cubic Mg2ZnPd (Fm-3m, No. 225), (110) surface plane, 6.9-Å-thick slab by PBE => calculated energy gap 0.00 eV
hexagonal Hf3As2S3 (P-62m, No. 189), (10-10) surface plane, 6.2-Å-thick slab by PBE (remark: doubtful: the gap is so narrow that the bands may be crossed or inverted) => calculated direct gap Eg,dir 0.268 eV
rhombohedral TiAl2GaO6 (R3, No. 146) by WC (remark: doubtful: it includes the strain energy of another functional's geometry) => excess enthalpy over a mechanical mixture of R3 TiAl3O6 and R3 TiGa3O6 10.47 meV atom⁻¹
monoclinic W2MoS3Se3 (Cm, No. 8), 2D sheet, 1-layer by vdW-DF2 (remark: doubtful) => valence band maximum below the vacuum level 5.78 eV
trigonal PtSeTe (P3m1, No. 156), antimony at the platinum position (Sb_Pt), 11.1% Sb-doped by PBE => electronic density of states near the Fermi level (within about 0.4 eV) 0.337 states/eV per atom
ε-InSe (P-6m2, No. 187), neutral hydrogen interstitial (H_i), biaxially strained by -2% in the (0001) plane, supercell of 32 atoms, indium-rich by revPBE+D3(BJ) (remark: doubtful: it includes the strain energy of another functional's geometry) => formation energy 1.50 eV
monoclinic Co3NiSi2 (P21/m, No. 11) by PET-OMat-S (machine-learned potential) => lowest zone-center optical phonon frequency (negative if imaginary) 136.7 cm⁻¹
fcc La (Fm-3m, No. 225) by PBE => electronic density of states near the Fermi level (within about 0.4 eV) 1.748 states/eV per atom, free-carrier plasma energy averaged over all directions 5.250 eV, orientation-averaged ρλ product 7.938 10⁻¹⁶ Ω m²
tetragonal ScVSi2S2 (P4mm, No. 99), neutral sulfur monovacancy (v_S) (next to 4 Sc and 1 V), relative to the pure elements, supercell of 24 atoms by PBEsol (remark: doubtful: it includes the strain energy of another functional's geometry) => formation energy 3.05 eV
triclinic ZnCd3Se4O12 (P-1, No. 2) by LDA => formation energy from the elements -1.23 eV/atom
monoclinic BiSb3Se3Te3 (Cm, No. 8), neutral selenium monovacancy (V_Se) (next to 6 Sb), 30-atom simulation cell by LDA => calculated widest DOS gap near the Fermi level EF 0.264 eV, calculated E_LUMO − E_HOMO 0.264 eV
monoclinic MgSiO3 (C2/m, No. 12), (100) surface plane, 6.3-Å-thick slab by LAK (remark: doubtful: it includes the strain energy of another functional's geometry) => surface formation energy 0.35 J/m²
trigonal TaNbCN (P3m1, No. 156) by LAK => electronic density of states near the Fermi level (within about 0.4 eV) 0.378 states/eV per atom
diamond-cubic Ge (Fd-3m) by PET-OMat-S (machine-learned potential) => longitudinal wave velocity of the polycrystalline aggregate 4.703 km s⁻¹, transverse acoustic velocity vT in polycrystalline form 2.881 km s⁻¹, θD from elastic constants 328.3 K; vs experiment: longitudinal speed of sound = 5.41 km/s, transverse speed of sound = 3.1 km/s (293 K), Debye temperature = 362 K (value at 0 K)
monoclinic HfTaTe4 (P2/m, No. 10), 2D sheet, 1-layer by PBE+rVV10L => workfunction 4.44 eV
diamond cubic Si by Tersoff (force field) => B0 99 GPa; vs experiment: bulk modulus = 98.8 GPa (diamond)
Al3In2Ga3N8 (P-4) by SCAN => calculated energy gap 1.99 eV
BaScO2I (Cmcm), (100) surface, 9.1 Å film by PBEsol => electron affinity χ 4.05 eV
trigonal InGaAsSb (P3m1, No. 156), (11-20) surface plane, 4.4-Å-thick slab by PBE => avg. NN distance rNN 2.540 angstrom, slab thickness between the outermost nuclei 2.790 angstrom, smallest interatomic separation 2.454 angstrom
trigonal Ga2PAs (P3m1, No. 156), (11-20) surface plane, 7.8-Å-thick slab by PBEsol => valence band maximum below the vacuum level 5.36 eV
PbCdSeTe (R3m), (11-20) surface, 8.7 Å film by PBE => avg. NN distance rNN 2.703 angstrom, slab thickness between the outermost nuclei 7.909 angstrom, smallest interatomic separation 2.576 angstrom
MgZn3Sn2O8 (R-3m) by MACE-MPA-0 (machine-learned potential) => G_VRH 53.56 GPa, VRH Young's modulus 143.8 GPa, excess enthalpy over a mechanical mixture of Fd-3m Zn2SnO4 and Fd-3m Mg2SnO4 -3.303 meV atom⁻¹, VRH Poisson's ratio 0.342, longitudinal wave velocity of the polycrystalline aggregate 6.178 km s⁻¹, transverse acoustic velocity vT in polycrystalline form 3.027 km s⁻¹
hexagonal AgAl (P-6m2, No. 187), (11-20) surface plane, 5.8-Å-thick slab by PBEsol => calculated energy gap 0.00 eV
orthorhombic Ni4GeSi (Pmn21, No. 31), aluminum at the silicon position (Al_Si), 1 of 4 replaced by PET-OMAD-S (machine-learned potential) => substitutional energy 0.14 eV
rhombohedral NaBiTiSnO6 (R3, No. 146) by mBJ => harmonic mean of the directional hole effective masses 1.905 mₑ
CuPt-ordered InGaP2, neutral gallium-on-indium antisite defect (Ga_In), 28-atom simulation cell by HSE06 => calculated widest DOS gap near the Fermi level EF 1.538 eV, calculated E_LUMO − E_HOMO 1.538 eV; vs experiment: undoped InGaP2 (CuPt-ordered, R3m): band gap = 1.8 eV (298 K, spontaneously ordered sample, approximate value)
monoclinic CaMg2I6 (C2/m, No. 12) by PBE+D3 (remark: doubtful) => me* 1.37 mₑ
H-phase Ti2AlN, germanium at the aluminum position (Ge_Al), 1 of 8 replaced by r2SCAN => electronic density of states near the Fermi level (within about 0.4 eV) 0.416 states/eV per atom
NaLiGa8 (C2/m), neutral Ga vacancy (site 4 of 4), 30-atom cell, from the pure elements by PBEsol => formation energy 0.71 eV
rhombohedral Cd4SeTe3 (R3m, No. 160), (11-20) surface plane, 9.2-Å-thick slab by PBE => valence band maximum below the vacuum level 5.40 eV
monoclinic Sb2SeTe2 (Cm, No. 8) by r2SCAN+rVV10 (remark: doubtful: it includes the strain energy of another functional's geometry) => formation energy from the elements -0.18 eV/atom
cubic NaCu2 (Fd-3m, No. 227), zirconium at the sodium position (Zr_Na), 1 of 8 replaced by PBEsol+SOC (remark: doubtful: it includes the strain energy of another functional's geometry) => substitutional energy -0.47 eV